DFT results

r2SCAN+rVV10 gives anti-Ruddlesden-Popper Ca₄Sb₂O a static dielectric constant used in the polaron calculation of 21.9 and an average energy of the polar LO modes of 28 meV.